DFT results

Compound  Space group  Case  Theory  Remark  Result
C2H6_ads on ruthenium (10-11)  -  -  rev-vdW-DF2  -  adsorption zero-point energy difference, adsorbed minus free state -0.02 eV; sum of net atomic Bader charges over the adsorbate 0.01 e; work function change upon adsorption at one adsorbate per 0.93 nm² -0.57 eV; highest harmonic wavenumber of the adsorbate 3026 cm-1
gas-phase dissociative ionization e⁻ + Mo(cod)(CO)3 → Mo(CO)3 + cod⁺ + 2 e⁻  -  cod: 1,5-cyclooctadiene  r2SCAN-D4//ωB97X-D3(BJ)  not checked against measurements  minimum energy thermochemically required for the reaction at 0 K 10.63 eV
monoclinic ZrO2  P21/c  Os on Zr's site, net spin 2 μB at charge 0 and 1 μB at charge -1  HISS  this method missed its lab check  ε(0/-1) − E_v 4.09 eV; E_c − ε(0/-1) 2.05 eV
freestanding (111)-oriented HfO2 thin film 5 cation layers thick, cut from the ferroelectric orthorhombic Pca2_1 phase  -  polar axis along c, 1×2 supercell, 1 O²⁻ transferred from the negative to the positive surface per 90 Å²  r2SCAN+rVV10  not checked against measurements  effective coordination number CN_eff for cation plane 1, starting from the surface with positive polarization charge 5.7; effective coordination number CN_eff for cation plane 2, starting from the surface with positive polarization charge 6.8; effective coordination number CN_eff for cation plane 3, starting from the surface with positive polarization charge 6.8; effective coordination number CN_eff for cation plane 4, starting from the surface with positive polarization charge 6.8; effective coordination number CN_eff for cation plane 5, starting from the surface with positive polarization charge 5.6
bare Mo(110) versus amorphous SiO2 with 4.1 OH per nm²  -  initial uptake of MoO2Br2 after the inhibitor acetylacetone (enol) (100 Pa; a layer with a one-molecule gap in each cell wherever it stays), precursor at 10 Pa  transition-state theory on optB88-vdW//r2SCAN+rVV10 (no better than guessing on published processes)  r2SCAN+rVV10 missed its lab check on sticking probabilities; first steps on ideal surfaces, not a film's selectivity; one patch of a glass that a learned potential made; the limits are for a further step that takes 1 s or no time; the slab has a lower form; this approach missed its lab check on selectivity; uptake on Mo(110) may be too high  lower limit of log_10[R_uptake(Mo(110))/R_uptake(SiO2)] at 250 °C 2.3; lower limit of log_10[R_uptake(Mo(110))/R_uptake(SiO2)] at 400 °C 2.9; lower limit of log_10[R_uptake(Mo(110))/R_uptake(SiO2)] at 550 °C 3.2; orders of magnitude by which uptake on Mo(110) is faster than on SiO2 at 250 °C, upper limit 5.2; orders of magnitude by which uptake on Mo(110) is faster than on SiO2 at 400 °C, upper limit 5.1; orders of magnitude by which uptake on Mo(110) is faster than on SiO2 at 550 °C, upper limit 5.1
hydroxylated β-Ga2O3(010), with 5.8 terminal OH and 5.8 bridging OH per nm²  -  reaction O-H* + InCp → O-In* + CpH (first ligand exchange), 1.37 nm² cell  rev-vdW-DF2//r2SCAN+rVV10  not checked against measurements  energy of adsorption before reaction, with negative values for bound states -0.61 eV; energy of the separated products relative to the separated reactants -0.48 eV; reaction energy at the most stable site found, from separated reactants to separated products -0.52 eV; reaction energy ΔE, separated reactants → adsorbed products (before desorption) -0.84 eV; desorption energy of the volatile product 0.37 eV
alpha-quartz SiO2  P3221  interstitial N, charge -2, spin 1/2, about C1 symmetry, nucleus: O with 2 Si at 1.60 Å, 2.87 Å from the atom with the most spin  DD-PBE0 on HSE06 geometries  this charge is never the stable one  isotropic ¹⁷O HFCC -3.40 MHz; ¹⁷O axial hyperfine parameter b with A∥ = a + 2b -1.24 MHz; ¹⁷O C_Q -5.83 MHz; Voronoi spin population of the atom 0.007 electrons
amorphous Si3N4 with 4.3 NH2 and 4.3 NH per 100 Å² of surface  -  reaction N-H* + HfCp(NMe2)3 → N-Hf(C5H5)(NMe2)2* + HNMe2 (HfCp(NMe2)3 = (cyclopentadienyl)tris(dimethylamido)hafnium) at a full inhibitor layer of benzenethiol (bound by PhSH + NH2* → C6H5S* + NH3; 3.4 per nm²), supercell area of 1.16 nm²  r2SCAN+rVV10  not checked against measurements; from a constrained structure, not a true saddle; its edge-sharing tetrahedra may be unusually reactive; one patch of a glass that a learned potential made; the slab has a lower form  ΔE_TS (vs. separated reactants) 6.41 eV; reaction barrier from the adsorbed state 7.14 eV; increase in TS energy caused by the inhibitor, relative to the uninhibited surface, each at its best site 6.89 eV
GaN  -  calcium-for-gallium substitution (Ca_Ga), lowest-energy configuration for each charge state  HSEsol  one charge would lose its carrier to a band; not checked against measurements  ε(+1/0) − E_v 0.00 eV; rate of change with pressure of E_T − E_V for the (+1/0) level -5 meV/GPa; pressure coefficient of E_C − ε(+1/0) 41 meV/GPa
non-crystalline TiO2 with 4.1 surface OH groups per square nanometer  -  reaction O-[C3H9Si]* + Hf(NMe2)4 → O-Hf(NMe2)3* + [C3H9Si]NMe2 (Hf(NMe2)4 = tetrakis(dimethylamido)hafnium) at a full inhibitor layer of (dimethylamino)trimethylsilane (bound by SiMe3(NMe2) + H* → SiC3H9* + C2H7N; 3.4 per nm²), supercell area of 1.46 nm²  rev-vdW-DF2//r2SCAN+rVV10  not checked against measurements; from a constrained structure, not a true saddle; one patch of a glass that a learned potential made  ΔE_TS (vs. separated reactants) 0.99 eV; reaction barrier from the adsorbed state 1.56 eV
the third transition state in the aqueous cleavage of the Si-Si bond of Si(SiH3)(OH)2-SiH3 (a cluster model of silicon) by OH⁻  -  3 further explicit waters, etchant at 1 mol/L, associative path; at this point: H transfer  ωB97M-V/SMD//B3LYP-D4  -  charge of the central Si in Knizia's intrinsic atomic orbital scheme 1.51 e; IAO atomic charge on the departing Si atom -0.07 e
Sr5Ti4O13 (Ruddlesden-Popper)  -  (001) film clamped to the lattice of SrMoO3, space group Cmc21, the ideal Ruddlesden-Popper cell's axes a ≤ b  PBEsol  not checked against measurements  average Ti polar off-centering along a 0.088 angstrom; b component of the average Ti polar displacement 0.088 angstrom; polar displacement parallel to c averaged over titanium sites 0.000 angstrom
GaAs  -  complex formed by a silicon-for-gallium substitution and a missing arsenic atom (Si_Ga–v_As), charge 0, atom: Si with 3 As at 2.45 to 2.46 Å, part of the defect  r2SCAN ΔSCF  such values missed their lab check; one k-point can split like atoms by about 0.3 eV; the frozen core may make Si's shifts 10 to 20% too large  ΔE_B(Si 2p) relative to Si_Ga (q = +1) -1.46 eV; initial-state component of the Si 2p XPS chemical shift, referenced to silicon substituting for gallium in the +1 charge state -1.50 eV; final-state contribution to the Si 2p core-level shift relative to Si on the Ga site in charge state +1 0.04 eV
MgO  -  carbon-for-magnesium substitution (C_Mg)  HSE06  -  nearest-neighbour C–O distance, charge state -2 1.35 angstrom; distance of the C atom from the lattice site, charge -2 1.51 angstrom
amorphous 3:1:1 indium-gallium-zinc oxide  -  O atom (bonded to 3 In; 3.72 Å from the defect) at an O vacancy (charge +2; the missing O was bonded to 2 In and 2 Zn; nearest metals In at 2.2 Å, In at 2.3 Å, Zn at 2.4 Å, Zn at 2.8 Å and Zn at 3.0 Å)  HSE06 on r2SCAN geometries  such values missed their lab check; a learned potential made the glass  ¹⁷O QCC (C_Q) 5.45 MHz
the gas-phase dissociation CCl2BrI⁻ → CCl2I⁻ + Br  -  -  ωB97M-V//ωB97X-D3(BJ)  not checked against measurements  dissociation energy (T = 0 K) 1.78 eV
pristine Cu(110) surface  -  reaction MoO2Cl2 → MoO2Cl* + Cl* (dissociative adsorption), surface supercell of 1.08 nm²  rev-vdW-DF2//r2SCAN+rVV10  not checked against measurements  energy of adsorption before reaction, with negative values for bound states -1.94 eV; reaction energy from separated reactants to product -2.06 eV
amorphous InGaZnO4 (cooled at 270 K/ps)  -  Ga atom (bonded to 5 O; to 4 O without the defect; 3.29 Å from the defect) at an O vacancy (charge +2; the missing O was bonded to 2 In, 1 Ga and 1 Zn; nearest metals In at 2.3 Å, Zn at 2.5 Å, In at 3.0 Å, Ga at 3.3 Å and Ga at 3.4 Å)  HSE06 on r2SCAN geometries  such values missed their lab check; a learned potential made the glass; includes a lasting rearrangement of the glass  ⁷¹Ga C_Q -4.3 MHz
Si  -  iridium in an interstitial position (Ir_i), lowest-energy configuration for each charge state  HSE06  -  algebraically smallest eigenvalue of P_ij, the elastic dipole tensor, in the 0 charge state (positive if the crystal expands) 5.1 eV; second-largest principal component of the elastic dipole tensor for charge state 0 (positive if the defect expands the lattice) 6.2 eV; largest eigenvalue of the defect force-dipole tensor at charge 0 (positive when the defect expands the lattice) 10.2 eV
gaseous ReOF5  -  name: pentafluorooxorhenium  ωB97M-V without VV10//ωB97X-D3(BJ)  -  net dipole moment 1.52 D
isolated system of one neutral sulfur atom and one neutral tin atom  -  ΔE = E_pair − ΣE_atom, lowest electronic state identified  scalar-relativistic ωB97M-V  not checked against measurements  energy relative to the separated atoms at R = 1.2 Å 54.18 eV; energy relative to the separated atoms at R = 1.3 Å 35.04 eV; energy relative to the separated atoms at R = 1.4 Å 21.61 eV; energy relative to the separated atoms at R = 1.5 Å 12.19 eV; energy relative to the separated atoms at R = 1.6 Å 5.682 eV; energy relative to the separated atoms at R = 1.8 Å -1.576 eV
reactant complex of the gas-phase ligand exchange MoCp2Cl2 + AlH3 → MoHCp2Cl + AlH2Cl  -  total electron spin 0  ωB97M-V//ωB97X-D3(BJ)  not checked against measurements  enthalpy relative to the separated reactants at 298 K -111.6 kJ mol⁻¹
isolated system of one neutral oxygen atom and one neutral molybdenum atom  -  lowest of the calculated electronic states  scalar-relativistic r2SCAN  -  E(HOMO) at a distance of 0.45 Å -4.59 eV; E(HOMO) at a distance of 0.5 Å -4.35 eV; E(HOMO) at a distance of 0.6 Å -3.82 eV; E(HOMO) at a distance of 0.7 Å -2.27 eV; E(HOMO) at a distance of 0.8 Å -3.07 eV; E(HOMO) at a distance of 0.9 Å -3.26 eV
w-GaN:Sc with Sc at 16.7% of cation sites  -  stress-free, one Ga40Sc8N48 SQS, homogeneous ferroelectric reversal along the path through the layered-hexagonal nonpolar reference  LDA  not checked against measurements  ferroelectric switching barrier 323.5 meV per formula unit; end-point energy difference of the switching path (final minus initial) at fixed dopant arrangement 0.3 meV per formula unit